Calculated properties

compound  symmetry  case  theory  result
In3Ga3NP4As  P1  +1.5% biaxial strain in the (010) plane, other dimensions held  HSE06  avg. NN distance rNN 2.273 Å; shortest center-to-vertex distance in the Ga coordination polyhedron 1.980 Å; first-shell Ga bond distance (max.) 2.431 Å
ZrHf₂GeO₈  Cm, No. 8  on the lattice of ZrTi2GeO8  r²SCAN  avg. NN distance rNN 1.913 Å; ⟨dNN⟩ (Hf site, 6-fold coordination) 2.006 Å
Sn5S2SeTe2  I4mm  on the lattice of Ge5S2SeTe2  r²SCAN  avg. NN distance rNN 2.810 Å; average Sn-site bond length (first coordination sphere) 2.879 Å
α-beryllium oxide  -  +5.4% shear strain between [11-20] and [1-100]  HSE06  avg. NN distance rNN 1.626 Å; shortest center-to-vertex distance in the O coordination polyhedron 1.626 Å; first-shell O bond distance (max.) 1.658 Å
Ca₂CO₄  Pnma, No. 62  on the lattice of Ca2SiO4  r²SCAN  avg. NN distance rNN 1.690 Å; ⟨dNN⟩ (C site, 4-fold coordination) 1.433 Å
Ti₃VB₄  Cm, No. 8  +1.5% uniaxial strain along [100], other dimensions held  r²SCAN  avg. NN distance rNN 2.066 Å; shortest center-to-vertex distance in the V coordination polyhedron 2.322 Å; first-shell V bond distance (max.) 2.511 Å
O1-NiO2  P-3m1  +1.6% uniaxial strain along [1-100], other dimensions held  HSE06+D3  avg. NN distance rNN 1.850 Å; shortest center-to-vertex distance in the Ni coordination polyhedron 1.850 Å; first-shell Ni bond distance (max.) 1.859 Å
Y₃RuSn₃Ge₂  P6̄2m, No. 189  +1.5% uniaxial strain along [1-100], other dimensions held  r²SCAN  avg. NN distance rNN 2.893 Å; shortest center-to-vertex distance in the Y coordination polyhedron 3.054 Å; first-shell Y bond distance (max.) 3.413 Å